{"formula": "reactant complex of the gas-phase ligand exchange ScCp3 + Al(CH3)3 → Sc(CH3)Cp2 + Al(CH3)2Cp", "case": "2S+1 = 1", "xc": "r2SCAN-D4//ωB97X-D3(BJ)", "remark": "not checked against measurements", "enthalpy at 298 K relative to the separated reactants [kJ/mol]": -40.5}
{"formula": "gas-phase WOCl4 + Al(C2H5)3 ligand-exchange product complex before dissociation into WO(C2H5)Cl3 and Al(C2H5)2Cl", "case": "2S+1 = 1", "xc": "PW6B95-D3(BJ)//ωB97X-D3(BJ)", "remark": "not checked against measurements", "enthalpy at 298 K relative to the separated reactants [kJ/mol]": -167.9}
{"formula": "gas-phase InCl3 + AlH(CH3)2 ligand-exchange product complex before dissociation into InHCl2 and Al(CH3)2Cl", "case": "2S+1 = 1", "xc": "PW6B95-D3(BJ)//ωB97X-D3(BJ)", "remark": "not checked against measurements", "enthalpy at 298 K relative to the separated reactants [kJ/mol]": -209.0}
{"formula": "reactant complex of the gas-phase reaction HfCpCl3 + Si(OH)(NH2)3 → Hf(OSi(NH2)3)Cl3 + CpH", "case": "singlet; second reactant: a molecular model of a silanol on nitride; surface modeled: silicon nitride", "xc": "r2SCAN-D4//ωB97X-D3(BJ)", "remark": "not checked against measurements", "enthalpy at 298 K relative to the separated reactants [kJ/mol]": -94.6}